Formula & Space group & System & Functional & Remark & Result \\
\hline
BaPb$_2$Co$_3$Ge$_3$O$_{12}$ & P6$_3$ & - & r2SCAN+U & the magnetic order is undecided & maximum magnetic moment on an individual atom 2.49 μ_B; J$_s$ 0.00 T; E(lowest non-FM order) − E(FM) -1.4 meV per magnetic atom \\
OsSiS(110) surface & Pmn2$_1$ & - & r2SCAN & - & ionization potential (IP) 4.92 eV \\
MgNi2V2O8 & Cmce & - & r2SCAN & - & net magnetic moment μ 0.00 μB per atom \\
Be2AlPN4 & Pmn21 & - & HSE06 & - & lattice contribution to the thermal conductivity at 300 K, maximum over all directions (Boltzmann transport, HSE06) 116.50 W/(m·K) \\
SbAsTe$_2$Se(0001) surface & R3m & - & r2SCAN+rVV10 & - & E$_{surf}$ 0.17 J/m² \\
RuOs2Al2Ge3 & P-4n2 & - & HSE06 & - & net magnetic moment μ 0.00 μB per atom \\
PtTe$_4$ & P4/m & - & r2SCAN+rVV10 & - & net magnetic moment μ 0.00 μB per atom \\
Ba$_2$CdTe$_4$ & Pc & - & HSE06 & - & computed electronic band gap 0.06 eV \\
Cu$_6$Al$_6$Si$_{11}$P$_{20}$Se$_4$ & P1 & - & HSE06 & - & computed E$_g$ (direct) 2.06 eV; computed E$_g$^SOC 1.96 eV; crystallographic density D$_x$ 3.30 g/cm³; ΔE vs. competing phases 18 meV per atom \\
Cs$_6$Cd$_6$Te$_{11}$ & Pmc2$_1$ & gap: HSE06, wavelength: 589, thickness: 500 & r2SCAN+rVV10 with independent particles and HSE06's gap, where absorption reaches 1 per μm & by direct transitions alone, 0.43 eV above the indirect gap & optical absorption edge taken at α = 1 μm⁻¹ 1.76 eV \\
MgTe & P6422 & (10-12) surface & r2SCAN+rVV10 & - & ionization potential (IP) 5.42 eV \\
MoRe$_3$Si$_4$ & R3 & - & r2SCAN & - & K$_0$ 258 GPa \\